Compound & Case & Functional & Remark & ΔE vs. 0.75 SrTiO$_{3}$ (perovskite) + 0.25 LaAlO$_{3}$ (perovskite) [meV per formula unit] \\
\hline
(111) superlattice composed of the perovskites SrTiO$_{3}$ and LaAlO$_{3}$ & repeating sequence of 3 then 1 cation planes, unstressed cell & LDA & not checked against measurements & 15.1 \\